DFT results

Q: What does HISS give for an Au-on-In substitution (Au_In) in cubic In2O3 (on the In site with 6 O neighbours at a mean 2.19 Å, net spin 1 μB at charge +1 and 0 μB at charge 0, in a metastable form at charge +1) (remark: one charge is never the lowest (negative U); such barriers missed their lab check, and real ones can be far lower)?
A: The ΔEb for electron capture, q = +1 (classical, from potential energy curves along the configuration coordinate) is 0.17 eV and the Marcus barrier for conduction-band electron capture by the +1 charge state is 0.28 eV.